Simulation summary

NaCd intermetallic (space group Pmmn) by MS2 => DOS near EF (about ±0.2 eV) 0.380 states/eV per atom
niobium molybdenum oxide (NbMoO5) (space group Amm2), -1.5% strain along the [001] axis, no transverse cell relaxation by PBE => DOS near EF (about ±0.2 eV) 0.271 states/eV per atom, spin polarization P close to the Fermi level 10.68 %, maximum spin magnetic moment on a single atom 0.550 μ_B
tungsten rhenium oxide (WReO6) (space group P4/mmm), external pressure of 12 GPa by PBE => DOS near EF (about ±0.2 eV) 0.157 states/eV per atom
TiMoIr3Co3 (space group P-4m2), +1% biaxial strain in the (001) plane by PBE => DOS near EF (about ±0.2 eV) 0.730 states/eV per atom, E_strain 3.542 meV per atom, average in-plane stress (tensile positive) 4.319 GPa